Calculated properties

Crystal	Space group	experiment	Theory	Remark	Calculated energy band gap [eV]
NaSn3Se4	I4/mmm	-	r²SCAN+rVV10	-	0.00
beta-HfMo₂O₈	-	-	HSE06	-	4.38
tetragonal MgBeTe₂	I4̄2d, #122	-	HSE06	-	2.86
rhombohedral Ni₂FeSbO₆	R3, #146	-	r²SCAN+U	-	2.52
CePa2O7	Immm	-	HSE06	-	2.23
orthorhombic NaSn₃Te₄	Cmmm, #65	-	r²SCAN+rVV10	-	0.00
double perovskite Sr₂LaBiO₆	-	-	HSE06	-	3.53
monoclinic Cu₂ZnSiSe₃S	Cm, #8	-	DD-r²SCANH with spin-orbit coupling	-	1.82
orthorhombic K₂CdO₂	Pbcn, #60	-	HSE06	-	2.73
BaAg2GeTe4	I222	-	r²SCAN+rVV10	-	0.00
cubic Cd₃BeTe₄	P4̄3m, #215	-	r²SCAN0	-	2.99
orthorhombic C₃S₂	Cmce, #64	-	HSE06	-	2.40
rhombohedral BaIn₂I₆	R3, #146	-	HSE06	-	3.06
BiScO4	I41md	-	r²SCANh	-	1.28
alpha-ThSiO₄	-	-	HSE06	-	6.99
SrCaP2	P-62m	-	r2SCAN	-	0.61
monoclinic Mg₂Sn₂AsP₃	C2, #5	-	DD-r²SCANH with spin-orbit coupling	-	2.08
tetragonal TaWB	P4/mbm, #127	-	r2SCAN	-	0.00
monoclinic SrZnMoF₇	P2₁/c, #14	-	HSE06	-	4.31
orthorhombic ScGeSe₃	Cmc2₁, #36	-	HSE06+D3	-	0.00
MgCdSn2P4	I-4	-	DD-r²SCANH with spin-orbit coupling	-	1.82
monoclinic Si(SeO₄)₂	C2/c, #15	-	DD-RSH-CAM with spin-orbit coupling	-	7.86
Sm2Ti2O7	Fd-3m	band gap = 3.5 eV	DD-r²SCANH	4f levels left out	4.92
CsHg2Cl5	P21/m	-	G0W0 with spin-orbit coupling	-	4.70
rhombohedral Y₂GeSe	R3̄m, #166	-	r2SCAN	-	0.00
MgIn2S4	Imma	-	DD-RSH-CAM with spin-orbit coupling	-	2.45
orthorhombic V₂MoO₈	Cmm2, #35	-	G0W0 with spin-orbit coupling	-	2.19
monoclinic Ag₂HgSiTe₃S	Cm, #8	-	HSE06	-	1.12
Zn3SbBr3	Pm	-	HSE06	-	1.56
NiAs-type ScTe	-	-	vdW-DF3-opt2	-	0.00
B-Ta₂O₅	C2/c, #15	Ta2O5 (phase not stated): band gap = 4.0 eV (approximate)	DD-r²SCANH with spin-orbit coupling	-	5.33
monoclinic Al₂Ge₂O₇	C2/c, #15	-	HSE06	-	5.69